DFT results

formula & system & functional & remark & ΔE$_{B}$(Zr 3d) relative to the perfect crystal [eV] \\
\hline
monoclinic zirconium dioxide & nitrogen-on-oxygen substitution paired with a chlorine-on-oxygen substitution, charge 0, on the O site with 3 Zr at 2.05 to 2.16 Å and the O site with 4 Zr at 2.15 to 2.27 Å, atom: Zr with 5 O at 2.05 to 2.21 Å, 1 N at 2.12 Å and 1 Cl at 2.44 Å, 2.1 Å from the defect & HSE06 ΔSCF on r2SCAN geometries & such values missed their lab check, which had only other elements & -0.47 \\